PBEsol predicts that the Zn2SeTe(11-20) surface (space group P3m1, No. 156) (4.1 Å slab) has an electron affinity of 3.06 eV.

LAK predicts that a freestanding sheet of SnBiSbTe4 (space group R3m, No. 160) (1L) (remark: doubtful: the k-points may have missed a band edge, or a crossing of bands) has an electron affinity of 4.07 eV.

PW91 gives the (001) facet of tantalum(V) nitride (Ta3N5) (space group Cmcm, No. 63) (20.7 Å slab) an electron affinity of 3.55 eV.

PBE gives the Cd2ZnSTe2(010) surface (space group Cm, No. 8) (6.6 Å slab) an electron affinity of 3.86 eV.

PBE gives the (11-20) surface of CdGeN2 (space group R3m) (5.0 Å film) an electron affinity of 4.89 eV.

r2SCAN gives a thin (110)-oriented layer of aluminum arsenide (AlAs) (roughly 8 Å in thickness, outermost As sites occupied by Sb) an electron affinity of 4.22 eV.

As measured, ZrO2 (phase not stated) has an electron affinity of 2.5 eV. PBEsol predicts that the anatase-type zirconium oxide(001) surface (8.0 Å slab) has an electron affinity of 2.72 eV.

In experiments on GaSe (phase not stated), the electron affinity is 3.35 eV. PBE+D3(BJ) gives a freestanding sheet of beta-gallium(II) selenide (space group P63/mmc, No. 194) (1L) an electron affinity of 3.79 eV.

PBEsol predicts that the (010) facet of calcium magnesium silicide (CaMgSi) (space group Pnma, No. 62) (11.0 Å slab) has an electron affinity of 3.34 eV.

PBEsol gives the (010) facet of gallium aluminum phosphide GaAlP2 (space group Pmc21, No. 26) (13.3 Å slab) an electron affinity of 3.91 eV.

PBEsol predicts that the (100) facet of magnesium zinc oxide Mg3Zn2O5 (space group C2/m, No. 12) (4.3 Å slab) has an electron affinity of 4.08 eV.

PBEsol gives the ZrSiC2(11-20) surface (space group P3m1, No. 156) (6.6 Å slab) an electron affinity of 3.69 eV.

r2SCAN predicts that the (101) surface of Bi2O2Se (space group I4/mmm) (7.4 Å film) has an electron affinity of 2.78 eV.

PBE gives the (010) facet of lead(II) sulfite (PbSO3) (space group P21/m, No. 11) (5.3 Å slab) an electron affinity of 2.67 eV.

PBE gives the CdPbSeTe(11-20) surface (space group P3m1, No. 156) (6.9 Å slab) an electron affinity of 3.32 eV.

PBE gives the (11-20) facet of gadolinium silver sulfide GdAgS2 (space group R3m, No. 160) (4.4 Å slab) an electron affinity of 3.78 eV.

As measured, ZnGeP2 (I-42d) has an electron affinity of 3.5 eV. HSE06 predicts that the chalcopyrite ZGP(110) surface (space group I-42d, No. 122) (7.8 Å slab) has an electron affinity of 4.39 eV.

r2SCAN gives the (110) facet of cubic diamond (carbon) (8.8 Å film with H-terminated surfaces) an electron affinity of 0.61 eV.

PBEsol gives the (110) surface of InGaN2 (space group I-42d) (5.1 Å film) an electron affinity of 4.50 eV.

When BaO (Fm-3m) is measured, the electron affinity is 1.3 eV. HSE06@PBE predicts that the rock-salt barium monoxide(110) surface (space group Fm-3m, No. 225) (7.8 Å slab) has an electron affinity of 0.96 eV.

Experiment gives TiO2 (rutile, P42/mnm) an electron affinity of 3.9 eV (approximate). PBEsol predicts that the rutile titania(100) surface (space group P42/mnm, No. 136) (9.2 Å slab) has an electron affinity of 5.31 eV.

r2SCAN+D3(BJ) predicts that a sheet of Sn3Se2S2O2 has an electron affinity of 4.59 eV.

PBE predicts that the VGeO4(010) surface (space group Cmmm, No. 65) (6.4 Å slab) has an electron affinity of 5.23 eV.

PBE predicts that the Ba6SiGeI4(010) surface (space group Fdd2, No. 43) (7.1 Å slab) has an electron affinity of 2.11 eV.

PBEsol gives the (001) surface of Hg2P3Cl (space group C2/c) (7.5 Å film) (remark: doubtful: a missing or small moment may come from starting with too little spin, or none) an electron affinity of 5.23 eV.

HSEsol gives Zn substituting for Ga in a sheet of GaAlTe2 (under -0.8% of biaxial strain in its plane, 1 in 9) (remark: doubtful) an electron affinity of 5.23 eV.

PBE predicts that a freestanding sheet of Hf3ZrSeS7 has an electron affinity of 5.14 eV.

LDA+SOC gives a freestanding sheet of WSSe (space group R3m, No. 160) (1L) (remark: doubtful) an electron affinity of 4.38 eV.

In the lab, SrO (Fm-3m) shows an electron affinity of 1 eV. LAK predicts that the rock-salt strontia(001) surface (13.0 Å slab) has an electron affinity of 1.12 eV.

PBEsol predicts that the (11-20) facet of cadmium zinc oxide CdZnO2 (space group P3m1, No. 156) (5.1 Å slab) has an electron affinity of 4.73 eV.

PBEsol predicts that the Pb2STe(11-20) surface (space group P3m1, No. 156) (8.6 Å slab) has an electron affinity of 3.91 eV.

PBE0@PBE predicts that a thin (010)-oriented layer of digallium triselenide (Ga2Se3) (roughly 12 Å in thickness, outermost Se sites occupied by Te) has an electron affinity of 3.48 eV.